formula & case & functional & result \\
\hline
polar Pca2₁ phase of Hf0.5Zr0.5O2 doped with N on 3.12% of anion sites and compensated by vacancies on 1.56% of O sites & (001) film, in-plane biaxial strain 0%, a single quasi-random Hf16Zr16O61N2 configuration & r²SCAN+rVV10 & mean q_B(Hf) 2.72 e; mean q_B(Zr) 2.67 e; mean q_B(O) -1.36 e; mean q_B(N) -1.71 e \\
HfO2 (Pca2₁) & epitaxially strained to the (111) plane of the polar phase at -2% biaxial strain, in its own lowest-energy orientation & r²SCAN+rVV10 & mean q_B(Hf) 2.73 e; mean q_B(O) -1.36 e \\
t-Hf0.5Zr0.5O2 (P42/nmc) & -2% biaxial strain relative to the polar phase's (101) plane, lowest-energy orientation for this phase, one Hf16Zr16O64 SQS cell & r²SCAN+rVV10 & mean q_B(Hf) 2.73 e; mean q_B(Zr) 2.69 e; mean q_B(O) -1.36 e \\
ferroelectric Pca21-phase HfO2 with uncompensated V_O (1.56% of O sites) & in-plane lattice fixed to that of the (111)-oriented polar phase under +2% biaxial strain, own lowest-energy orientation, Hf32O63 supercell & r²SCAN+rVV10 & mean q_B(Hf) 2.70 e; mean q_B(O) -1.37 e \\
antipolar orthorhombic (Pbca) Hf0.75Zr0.25O2 with uncompensated vacancies on 4.69% of the O sites & stress-free, one quasi-random Hf24Zr8O61 cell & r²SCAN+rVV10 & mean q_B(Hf) 2.70 e; mean q_B(Zr) 2.31 e; mean q_B(O) -1.36 e \\
m-phase Hf0.5Zr0.5O2 (P21/c), uncompensated V_O site fraction 1.56% & -2% biaxial strain relative to the polar phase's (001) plane, lowest-energy orientation for this phase, one Hf16Zr16O63 SQS cell & r²SCAN+rVV10 & mean q_B(Hf) 2.71 e; mean q_B(Zr) 2.60 e; mean q_B(O) -1.35 e \\
substoichiometric antipolar Pbca Hf0.75Zr0.25O2 missing 3.12% of its oxygen atoms, with the vacancies uncompensated & zero stress, one Hf24Zr8O62 special quasirandom structure (SQS) & r²SCAN+rVV10 & mean q_B(Hf) 2.70 e; mean q_B(Zr) 2.46 e; mean q_B(O) -1.36 e \\
P42/nmc-phase HfO2 with 3.12% O-site vacancies left uncompensated & in-plane lattice fixed to that of the (111)-oriented polar phase under 0% biaxial strain, own lowest-energy orientation, Hf32O62 supercell & r²SCAN+rVV10 & mean q_B(Hf) 2.66 e; mean q_B(O) -1.37 e \\